Computed values

A film, in (10$\bar{1}$1) orientation, of Fe$_2$BaH$_6$ (thickness t ≈ 9 Å (ordered-cell indices), F substitution at the outermost H sites) was studied in HSE06, where its magnetic moment equals 0.7 μB per atom.